DFT results

When the (111) facet of cubic Ni6Zn2C (#225) (8.3 Å thick layer) is calculated with r²SCAN (remark: doubtful), the electronic DOS in a window of about ±0.2 eV centered on the Fermi energy is 0.644 states/eV per atom.
When a neutral Ga-on-Al antisite (site 2 of 3) in rhombohedral GaAl5Sb6 (#146) (48-atom supercell, elemental reference states) is calculated with HSE, the ΔEf is 0.10 eV.